barium zirconium sulfide BaZrS₂ in R3̄m, +2.25% uniaxial strain along [1-100], other dimensions held by SevenNet-l3i5 (machine-learned potential) → E_strain 3.942 meV per atom, uniaxial stress (tension positive) 2.301 GPa
barium zirconium titanium oxide Ba₃ZrTi₂O₉ in Amm2, -1% biaxial strain in the (001) plane by r2SCAN+D3(BJ)-ATM → E_strain 3.109 meV per atom, mean in-plane normal stress in the tension-positive convention -3.763 GPa
IrRh₂Al₃ intermetallic in C2/m, -1.2% biaxial strain in the (001) plane by PBEsol (remark: doubtful) → E_strain 5.354 meV per atom
Ce₃In intermetallic in Pm3̄m, -0.75% biaxial strain in the (110) plane by PET-OMat-S (machine-learned potential) → E_strain 0.914 meV per atom, mean in-plane normal stress in the tension-positive convention -0.708 GPa
copper tin oxide CuSn₃O₄, freestanding sheet, +1.5% uniaxial strain in its plane, at right angles to a shortest lattice vector by MACE-MPA-0 (machine-learned potential) → E_strain 1.490 meV per atom, uniaxial stress (tension positive) 0.857 N/m
sphalerite-type cadmium selenide, +2.25% shear strain between [001] and [110] by TPSS → E_strain 0.997 meV per atom, shear stress σs 0.479 GPa
SnGeO₄ in P2₁/c, +0.8% biaxial strain in the (001) plane by PET-MAD-S 1.6 (machine-learned potential) → E_strain 1.841 meV per atom, mean in-plane normal stress in the tension-positive convention 3.682 GPa
1T-HfSe2 in P-3m1, +1.5% shear strain between [11-20] and [0001] by PET-MAD-S 1.6+D3(BJ) (machine-learned potential) → E_strain 0.197 meV per atom, shear stress σs 0.157 GPa
AgCrS2 in R3m, -3% biaxial strain in the (0001) plane by PET-OMat-S (machine-learned potential) → E_strain 12.00 meV per atom, mean in-plane normal stress in the tension-positive convention -3.577 GPa
NiCo₂SiGe in P6̄m2, -1.5% biaxial strain in the (0001) plane by SevenNet-l3i5 (machine-learned potential) → E_strain 4.586 meV per atom, mean in-plane normal stress in the tension-positive convention -4.073 GPa
Ga₅AlN₂P₄ in Cm, -3% uniaxial strain along [010], other dimensions held by MACE-MPA-0 (machine-learned potential) → E_strain 6.502 meV per atom, uniaxial stress (tension positive) -3.958 GPa
Ga₂TeS in P6̄m2, +1.5% biaxial strain in the (0001) plane by PBE+D3(BJ) → E_strain 3.056 meV per atom, mean in-plane normal stress in the tension-positive convention 1.302 GPa